Computed values

crystal	symmetry	case	functional	formation energy [eV atom⁻¹]	experimental value
NbCuSiSb	Cmcm, orthorhombic	-	r²SCAN+rVV10	-0.27	-
CaRuSiSe5	P212121, orthorhombic	-	r²SCAN	-0.76	-
MgCN2 (magnesium cyanamide)	R-3m, rhombohedral	spin polarisation off	r²SCAN+rVV10	-0.80	MgCN2 (R-3m): formation enthalpy = -61 kcal/mol (298 K)
K2NaFe3O6	Cmc21, orthorhombic	-	r²SCAN+U	-1.70	-